When LiRbH2 (P4/nmm, #129) is calculated with DFT-PBE, the volume is 16.7 Å³/atom.